According to r2SCAN+rVV10, Ru(10$\bar{1}$1)/trigonal SiO$_2$(10$\bar{1}$0) has a minimum atom–atom distance between film and substrate of 2.09 Å.

According to r2SCAN+rVV10, PrMg(110)/cubic ZnS(110) has a minimum atom–atom distance between film and substrate of 2.82 Å and an interfacial dipole energy of -0.917 eV.

At the r2SCAN+rVV10 level, FeRh(100)/CaSe(100) shows a minimum atom–atom distance between film and substrate of 2.75 Å and an interfacial dipole energy of 1.51 eV.

At the r2SCAN+rVV10 level, Co$_2$MnSi(110)/GdGaO$_3$(001) shows a minimum atom–atom distance between film and substrate of 1.88 Å and an interfacial dipole energy of 0.858 eV.

At the r2SCAN+rVV10 level, ScSb(100)/CaSe(100) shows a minimum atom–atom distance between film and substrate of 2.88 Å and an interfacial dipole energy of 1.34 eV.

According to r2SCAN+rVV10, ScPt(110)/InF$_3$(10$\bar{1}$1) has a minimum atom–atom distance between film and substrate of 1.96 Å and an interfacial dipole energy of -2.81 eV.

At the r2SCAN+rVV10 level, Ag$_3$Sn(100)/AlN(10$\bar{1}$0) shows a minimum atom–atom distance between film and substrate of 2.21 Å and an interfacial dipole energy of 0.320 eV.

According to r2SCAN+rVV10, PrCd(110)/CaF$_2$(110) has a minimum atom–atom distance between film and substrate of 2.54 Å and an interfacial dipole energy of 2.35 eV.

At the r2SCAN+rVV10 level, Fe(110)/Na$_2$Te(110) shows a minimum atom–atom distance between film and substrate of 2.77 Å and an interfacial dipole energy of 1.98 eV.

According to r2SCAN+rVV10, P63/mmc Zn(0001) on Fd-3m Ge(111) has a minimum atom–atom distance between film and substrate of 2.52 Å and an interfacial dipole energy of -0.839 eV.

At the r2SCAN+rVV10 level, NdTe(100)/SrSe(100) shows a minimum atom–atom distance between film and substrate of 3.16 Å and an interfacial dipole energy of 1.12 eV.

According to r2SCAN+rVV10, ZrSi$_2$(010)/hexagonal GaN(10$\bar{1}$0) has a minimum atom–atom distance between film and substrate of 1.82 Å and an interfacial dipole energy of 1.37 eV.

At the r2SCAN+rVV10 level, NiSi(011)/CdF$_2$(111) shows a minimum atom–atom distance between film and substrate of 1.66 Å and an interfacial dipole energy of 0.368 eV.

According to r2SCAN+rVV10, PrH$_2$(111)/Ge(100), lattice match 4 has a minimum atom–atom distance between film and substrate of 2.78 Å and an interfacial dipole energy of -1.89 eV.

At the r2SCAN+rVV10 level, SnF$_4$(001)/SiC(100) [F$\bar{4}$3m], lattice match 2 shows a minimum atom–atom distance between film and substrate of 1.58 Å.

According to r2SCAN+rVV10, Rh(100)/AlGaN$_2$(010) [wurtzite (10-10)] has a minimum atom–atom distance between film and substrate of 2.08 Å and an interfacial dipole energy of 0.317 eV.

At the r2SCAN+rVV10 level, Fm-3m Au(111) on Pmc21 AlGaN2(100) [wurtzite (11-20)], fit 3 shows a minimum atom–atom distance between film and substrate of 2.27 Å and an interfacial dipole energy of 0.784 eV.

According to r2SCAN+rVV10, NaBr(100)/cubic C(100) has a minimum atom–atom distance between film and substrate of 2.59 Å.

According to r2SCAN+rVV10, TiTe$_2$(0001)/ZrSi$_2$(010), lattice match 2 has a minimum atom–atom distance between film and substrate of 2.87 Å and a contact potential difference Φ(film) − Φ(substrate) of 1.60 eV.

According to r2SCAN+rVV10, P41212 Ti5Si4(001) on P4/ncc Sr3SiO5(101) has a minimum atom–atom distance between film and substrate of 1.82 Å and an interfacial dipole energy of 1.42 eV.

At the r2SCAN+rVV10 level, SrMg(110)/Rh$_2$S$_3$(100) shows a minimum atom–atom distance between film and substrate of 2.37 Å and an interfacial dipole energy of -2.00 eV.

According to r2SCAN+rVV10, Na(111)/Si(111) has a minimum atom–atom distance between film and substrate of 2.89 Å.

At the r2SCAN+rVV10 level, Ti$_5$Se$_4$(110)/CaO(100) shows a minimum atom–atom distance between film and substrate of 2.13 Å and an interfacial dipole energy of 2.72 eV.

According to r2SCAN+rVV10, CoGa(110)/rhombohedral Al$_2$O$_3$(01$\bar{1}$2), lattice match 2 has a minimum atom–atom distance between film and substrate of 2.02 Å and an interfacial dipole energy of 0.992 eV.